Ga4Sb3As (space group P3m1) by r²SCAN (remark: without LO-TO splitting) -> highest-frequency Γ mode without LO–TO splitting 250 cm⁻¹
LaAuGa2 (space group No. 166), -3% (0001) biaxial strain by HSE -> lowest zone-center optical phonon frequency (negative if imaginary) 75.38 cm⁻¹
Mg3Cd2O5 (space group No. 71) by revTPSS (remark: doubtful: it includes the strain energy of another functional's geometry) -> formation energy per atom -2.04 eV/atom
Sc2TiN3 (space group No. 139) by SevenNet-l3i5 (machine-learned potential) -> elastic modulus C44 132.3 GPa, Voigt-Reuss-Hill Poisson ratio ν_VRH 0.251, longitudinal sound velocity v_l (polycrystalline) 9.449 km s⁻¹, S-wave velocity of the polycrystalline material 5.451 km s⁻¹, Debye temperature from elastic constants 814.4 K
GaAl5SbAs5 (space group No. 156) by r²SCAN (remark: without LO-TO splitting) -> highest-frequency Γ mode without LO–TO splitting 388 cm⁻¹
Hf4N2AsTe (space group P-6m2), on the lattice of Hf4C2AsTe by r²SCAN -> phonon resistivity ρ_ph perpendicular to c at T = 300 K 62.71 μΩ-cm, phonon contribution to the c-axis resistivity at 300 K 47.69 μΩ-cm, electron-phonon mass enhancement parameter λ 0.730, mean free path of electrons at 300 K 3.328 nm
Sr2Cr3As2O2 (space group No. 119) by r²SCAN -> cell volume per atom 17.0 Å³ per atom
SrHfAu2 (space group No. 123) by r²SCAN+rVV10 -> cell volume per atom 22.7 Å³ per atom
MgHg3S2Te2 (space group No. 160), +2% (0001) biaxial strain by HSE -> E(ε) − E(0) 5.779 meV atom⁻¹, average in-plane stress (σ_xx + σ_yy)/2 (tensile > 0) 1.498 GPa
GaB3AsBi3 (space group No. 8) by PET-OMAD-S (machine-learned potential) -> formation energy per atom 0.55 eV/atom
Ti3Ni2Ga (space group No. 123) by GGA-PBEsol -> density of states within about 0.2 eV of the Fermi energy 1.083 states/eV per atom, arithmetic mean of the Voigt and Reuss shear moduli 47.00 GPa, Young's modulus (Voigt–Reuss–Hill average) 127.6 GPa, elastic modulus C11 187.0 GPa, elastic modulus C12 123.2 GPa, elastic modulus C13 130.5 GPa
AgSn3 (space group No. 123) by r²SCAN -> cell volume per atom 24.6 Å³ per atom
CuAsTe (space group Pnma) by GGA-PBEsol -> cell volume per atom 24.2 Å³ per atom
CsRbIn2I4 (space group C2) by TASK (remark: doubtful) -> electron effective mass 0.52 m_e
SrAg5 (space group No. 191), cell parameters taken from SrMg5 by vdW-DF2 -> lowest zone-center optical phonon frequency (negative if imaginary) 25.12 cm⁻¹
ZrTi2Se6 (space group No. 148) by optB88-vdW -> density of states within about 0.2 eV of the Fermi energy 0.226 states/eV per atom